| Formula | Case | Method | Remark | tr(ε∞)/3 |
|---|---|---|---|---|
| tetragonal (P42/nmc) HfO2:Be with Be at a cation-site fraction of 3.12% and compensating V_O at an O-site fraction of 1.56% | clamped to the polar phase's (111) plane at 0% biaxial strain, in its own lowest orientation, one quasi-random Hf31BeO63 cell | DFT-LDA | not checked against measurements; the tetragonal cell is distorted, and is tetragonal only on average | 5.09 |
| monoclinic HfO2 (P21/c) alloyed with Gd and Ta at 6.25% and 6.25% of the metal sites, respectively | stress-free, one quasi-random Hf28Gd2Ta2O64 cell | HSE06 hybrid DFT | not checked against measurements | 4.30 |
| ZrO2 in the polar orthorhombic Pca2_1 structure with Al replacing 3.12% and Ga replacing 3.12% of the cations, charge-balanced by vacancies on 1.56% of the O sites | stress-free, one quasi-random Zr30AlGaO63 cell | r²SCAN+rVV10 | not checked against measurements | 4.96 |
| tetragonal (P42/nmc) Hf0.5Zr0.5O2:La with La at a cation-site fraction of 6.25% and compensating V_O at an O-site fraction of 1.56% | clamped to the polar phase's (111) plane at -1% biaxial strain, in its own lowest orientation, one quasi-random Hf15Zr15La2O63 cell | r2SCAN meta-GGA | not checked against measurements; the tetragonal cell is distorted, and is tetragonal only on average | 4.81 |
| polar orthorhombic (Pca21) Hf0.5Zr0.5O2 with Dy on 18.8% of the cation sites and compensating vacancies on 4.69% of the O sites | stress-free, one quasi-random Hf13Zr13Dy6O61 cell | HSE06 hybrid DFT | not checked against measurements; the polar phase is strongly distorted; a more distorted form of the stress-free polar phase is lower | 4.36 |
| tetragonal (P42/nmc) Hf0.5Zr0.5O2:Gd with Gd at a cation-site fraction of 6.25% and compensating V_O at an O-site fraction of 1.56% | clamped to the polar phase's (111) plane at +3% biaxial strain, in its own lowest orientation, one quasi-random Hf15Zr15Gd2O63 cell | GGA-PBEsol | not checked against measurements; the tetragonal cell is distorted, and is tetragonal only on average | 5.23 |
| tetragonal (P42/nmc) ZrO2:Lu with Lu at a cation-site fraction of 6.25% and compensating V_O at an O-site fraction of 1.56% | clamped to the polar phase's (001) plane at -2% biaxial strain, in its own lowest orientation, one quasi-random Zr30Lu2O63 cell | GGA-PBEsol | not checked against measurements | 5.52 |
| Hf0.5Zr0.5O2 with the tetragonal P42/nmc structure | clamped to the polar phase's (101) plane at +1% biaxial strain, in its own lowest orientation, one quasi-random Hf16Zr16O64 cell | r²SCAN+rVV10 | not checked against measurements | 4.93 |
| polar orthorhombic (Pca21) Hf0.5Zr0.5O2 with Al on 6.25% of the cation sites and compensating vacancies on 1.56% of the O sites | stress-free, one quasi-random Hf15Zr15Al2O63 cell | r²SCAN+rVV10 | not checked against measurements | 4.79 |
| sub-stoichiometric tetragonal ZrO2 (P42/nmc) with 3.12% uncompensated vacancies on O sites | stress-free, Zr32O62 cell | HSE06 hybrid DFT | not checked against measurements | 5.14 |
| P21/c monoclinic HfO2 with 6.25% Al and 6.25% Sc cation-site substitution and 3.12% compensating O-site vacancies | stress-free, one quasi-random Hf28Al2Sc2O62 cell | HSE06 hybrid DFT | not checked against measurements | 4.15 |
| Ti-substituted ZrO2 with the tetragonal P42/nmc structure and an Ti cation fraction of 6.25% | clamped to the polar phase's (001) plane at -2% biaxial strain, in its own lowest orientation, one quasi-random Zr30Ti2O64 cell | GGA-PBEsol | not checked against measurements | 5.61 |
| tetragonal (P42/nmc) ZrO2 with Si on 3.12% of the cation sites and uncompensated vacancies on 1.56% of the O sites | stress-free, one quasi-random Zr31SiO63 cell | r2SCAN meta-GGA | not checked against measurements | 5.23 |
| polar orthorhombic (Pca21) Hf0.5Zr0.5O2 with S on 3.12% of the anion sites | stress-free, one quasi-random Hf16Zr16O62S2 cell | r2SCAN meta-GGA | not checked against measurements | 5.09 |
| Y,H-codoped t-Hf0.5Zr0.5O2 (P42/nmc) with 3.12% Y on the cation sublattice and 1.56% H on the anion sublattice | stress-free, one quasi-random Zr16Hf15YO63H cell | r2SCAN meta-GGA | not checked against measurements | 4.90 |
| monoclinic (P21/c) Hf0.5Zr0.5O2 with Al on 12.5% of the cation sites and compensating vacancies on 3.12% of the O sites | clamped to the polar phase's (111) plane at +2% biaxial strain, in its own lowest orientation, one quasi-random Hf14Zr14Al4O62 cell | GGA-PBEsol | not checked against measurements | 5.07 |